Within r2SCAN meta-GGA, Zn2Si2SbAs3 (C2, monoclinic) is found to have a 44 component of the elastic stiffness tensor in Voigt notation of 55.3 GPa, a 55 component of the elastic stiffness tensor in Voigt notation of 39.6 GPa, a 66 component of the elastic stiffness tensor in Voigt notation of 57.5 GPa, a 15 component of the elastic stiffness tensor in Voigt notation of -14.8 GPa, a 25 component of the elastic stiffness tensor in Voigt notation of 2.1 GPa and a 35 component of the elastic stiffness tensor in Voigt notation of 12.4 GPa. MgInAlS4 (I-4, tetragonal) was studied in r2SCAN meta-GGA, where its 16 component of the elastic stiffness tensor in Voigt notation equals 0.9 GPa. Within r2SCAN+rVV10 and r2SCAN, Ba2SnSb2 (Cmc21, orthorhombic) is found to have a 11 component of the elastic stiffness tensor in Voigt notation of 61.3 GPa, a 12 component of the elastic stiffness tensor in Voigt notation of 27.7 GPa, a 13 component of the elastic stiffness tensor in Voigt notation of 15.5 GPa, a 22 component of the elastic stiffness tensor in Voigt notation of 55.2 GPa, a 23 component of the elastic stiffness tensor in Voigt notation of 17.6 GPa and a 33 component of the elastic stiffness tensor in Voigt notation of 51.2 GPa. Within r2SCAN+U and HSE06, Ni2InSbO6 (R3) is found to have a 15 component of the elastic stiffness tensor in Voigt notation of -3.3 GPa. Rb2Ca2Si3O9 (Pc, monoclinic) was studied in r2SCAN meta-GGA, where its 46 component of the elastic stiffness tensor in Voigt notation equals 4.0 GPa. molybdenum oxytrifluoride (Cm, monoclinic) was studied in r2SCAN+U+rVV10 and HSE06, where its 11 component of the elastic stiffness tensor in Voigt notation equals 176 GPa, its 12 component of the elastic stiffness tensor in Voigt notation equals 10.1 GPa, its 13 component of the elastic stiffness tensor in Voigt notation equals 110 GPa, its 22 component of the elastic stiffness tensor in Voigt notation equals 47.6 GPa, its 23 component of the elastic stiffness tensor in Voigt notation equals 10.5 GPa and its 33 component of the elastic stiffness tensor in Voigt notation equals 179 GPa. Within r2SCAN+rVV10 and r2SCAN, Cd4Te3S (Pmm2, orthorhombic) is found to have a 44 component of the elastic stiffness tensor in Voigt notation of 19.8 GPa, a 55 component of the elastic stiffness tensor in Voigt notation of 19.7 GPa and a 66 component of the elastic stiffness tensor in Voigt notation of 8.4 GPa. Within r2SCAN+rVV10 and r2SCAN, zinc telluride (P63mc, hexagonal) is found to have a 11 component of the elastic stiffness tensor in Voigt notation of 88.4 GPa, a 12 component of the elastic stiffness tensor in Voigt notation of 38.9 GPa, a 13 component of the elastic stiffness tensor in Voigt notation of 29.3 GPa, a 33 component of the elastic stiffness tensor in Voigt notation of 99.7 GPa and a 44 component of the elastic stiffness tensor in Voigt notation of 21.5 GPa. Within r2SCAN+rVV10 and r2SCAN, Au2GeS3 (Cmc21, orthorhombic) is found to have a 11 component of the elastic stiffness tensor in Voigt notation of 20.8 GPa, a 12 component of the elastic stiffness tensor in Voigt notation of 17.6 GPa, a 13 component of the elastic stiffness tensor in Voigt notation of 18.5 GPa, a 22 component of the elastic stiffness tensor in Voigt notation of 61.4 GPa, a 23 component of the elastic stiffness tensor in Voigt notation of 33.5 GPa and a 33 component of the elastic stiffness tensor in Voigt notation of 51.6 GPa. Nd3WO6(BO3) (P63) was studied in r2SCAN meta-GGA, where its 11 component of the elastic stiffness tensor in Voigt notation equals 221 GPa, its 12 component of the elastic stiffness tensor in Voigt notation equals 97.0 GPa, its 13 component of the elastic stiffness tensor in Voigt notation equals 89.9 GPa, its 33 component of the elastic stiffness tensor in Voigt notation equals 213 GPa and its 44 component of the elastic stiffness tensor in Voigt notation equals 56.6 GPa. CuAlTeSe (Cc) was studied in r2SCAN meta-GGA, where its 44 component of the elastic stiffness tensor in Voigt notation equals 40.1 GPa, its 55 component of the elastic stiffness tensor in Voigt notation equals 40.4 GPa, its 66 component of the elastic stiffness tensor in Voigt notation equals 19.2 GPa, its 15 component of the elastic stiffness tensor in Voigt notation equals -0.6 GPa, its 25 component of the elastic stiffness tensor in Voigt notation equals -0.1 GPa and its 35 component of the elastic stiffness tensor in Voigt notation equals -1.3 GPa. Within r2SCAN meta-GGA, K2Zn2Si8O19 (C2, monoclinic) is found to have a 46 component of the elastic stiffness tensor in Voigt notation of 4.9 GPa. orthorhombic gallium ferrite was studied in r2SCAN+U and HSE06, where its 11 component of the elastic stiffness tensor in Voigt notation equals 318 GPa, its 12 component of the elastic stiffness tensor in Voigt notation equals 150 GPa, its 13 component of the elastic stiffness tensor in Voigt notation equals 135 GPa, its 22 component of the elastic stiffness tensor in Voigt notation equals 288 GPa, its 23 component of the elastic stiffness tensor in Voigt notation equals 142 GPa and its 33 component of the elastic stiffness tensor in Voigt notation equals 281 GPa. Within r2SCAN meta-GGA, TmNiSb (F-43m, cubic) is found to have a 11 component of the elastic stiffness tensor in Voigt notation of 214 GPa, a 12 component of the elastic stiffness tensor in Voigt notation of 49.6 GPa and a 44 component of the elastic stiffness tensor in Voigt notation of 59.5 GPa. Within r2SCAN+U and HSE06, CaMnTi2O6 (P42mc) is found to have a 11 component of the elastic stiffness tensor in Voigt notation of 357 GPa, a 12 component of the elastic stiffness tensor in Voigt notation of 118 GPa, a 13 component of the elastic stiffness tensor in Voigt notation of 120 GPa, a 33 component of the elastic stiffness tensor in Voigt notation of 264 GPa, a 44 component of the elastic stiffness tensor in Voigt notation of 103 GPa and a 66 component of the elastic stiffness tensor in Voigt notation of 108 GPa. Within r2SCAN+rVV10 and r2SCAN, La3CuSiSe7 (P63) is found to have a 11 component of the elastic stiffness tensor in Voigt notation of 103 GPa, a 12 component of the elastic stiffness tensor in Voigt notation of 35.0 GPa, a 13 component of the elastic stiffness tensor in Voigt notation of 41.4 GPa, a 33 component of the elastic stiffness tensor in Voigt notation of 94.2 GPa and a 44 component of the elastic stiffness tensor in Voigt notation of 31.2 GPa. Within r2SCAN meta-GGA, SrCa2(TeO3)3 (P21, monoclinic) is found to have a 46 component of the elastic stiffness tensor in Voigt notation of -2.2 GPa. Within r2SCAN meta-GGA, MgIn2GeO6 (R3, rhombohedral) is found to have a 11 component of the elastic stiffness tensor in Voigt notation of 326 GPa, a 12 component of the elastic stiffness tensor in Voigt notation of 143 GPa, a 13 component of the elastic stiffness tensor in Voigt notation of 86.8 GPa, a 33 component of the elastic stiffness tensor in Voigt notation of 236 GPa, a 44 component of the elastic stiffness tensor in Voigt notation of 80.2 GPa and a 14 component of the elastic stiffness tensor in Voigt notation of 13.2 GPa. SnV4O12 (C2) was studied in r2SCAN meta-GGA, where its 46 component of the elastic stiffness tensor in Voigt notation equals 0.6 GPa. Be2TeSe (I-42d, tetragonal) was studied in r2SCAN meta-GGA, where its 11 component of the elastic stiffness tensor in Voigt notation equals 116 GPa, its 12 component of the elastic stiffness tensor in Voigt notation equals 44.4 GPa, its 13 component of the elastic stiffness tensor in Voigt notation equals 44.9 GPa, its 33 component of the elastic stiffness tensor in Voigt notation equals 116 GPa, its 44 component of the elastic stiffness tensor in Voigt notation equals 60.8 GPa and its 66 component of the elastic stiffness tensor in Voigt notation equals 60.4 GPa. W3MoSe2S6 (P-6m2, hexagonal) was studied in r2SCAN+rVV10 and r2SCAN, where its 11 component of the elastic stiffness tensor in Voigt notation equals 238 GPa, its 12 component of the elastic stiffness tensor in Voigt notation equals 55.0 GPa, its 13 component of the elastic stiffness tensor in Voigt notation equals 10.3 GPa, its 33 component of the elastic stiffness tensor in Voigt notation equals 48.9 GPa and its 44 component of the elastic stiffness tensor in Voigt notation equals 15.9 GPa. YAsS3 (Ama2, orthorhombic) was studied in r2SCAN+rVV10 and r2SCAN, where its 11 component of the elastic stiffness tensor in Voigt notation equals 76.3 GPa, its 12 component of the elastic stiffness tensor in Voigt notation equals 18.6 GPa, its 13 component of the elastic stiffness tensor in Voigt notation equals 13.7 GPa, its 22 component of the elastic stiffness tensor in Voigt notation equals 41.3 GPa, its 23 component of the elastic stiffness tensor in Voigt notation equals 25.3 GPa and its 33 component of the elastic stiffness tensor in Voigt notation equals 20.8 GPa. SrZrSi2O7 (C2, monoclinic) was studied in r2SCAN meta-GGA, where its 11 component of the elastic stiffness tensor in Voigt notation equals 288 GPa, its 12 component of the elastic stiffness tensor in Voigt notation equals 87.2 GPa, its 13 component of the elastic stiffness tensor in Voigt notation equals 103 GPa, its 22 component of the elastic stiffness tensor in Voigt notation equals 189 GPa, its 23 component of the elastic stiffness tensor in Voigt notation equals 120 GPa and its 33 component of the elastic stiffness tensor in Voigt notation equals 212 GPa. Li4Zn(NH2)6 (C2221, orthorhombic) was studied in r2SCAN meta-GGA, where its 11 component of the elastic stiffness tensor in Voigt notation equals 37.8 GPa, its 12 component of the elastic stiffness tensor in Voigt notation equals 11.0 GPa, its 13 component of the elastic stiffness tensor in Voigt notation equals 9.9 GPa, its 22 component of the elastic stiffness tensor in Voigt notation equals 61.8 GPa, its 23 component of the elastic stiffness tensor in Voigt notation equals 12.2 GPa and its 33 component of the elastic stiffness tensor in Voigt notation equals 40.0 GPa.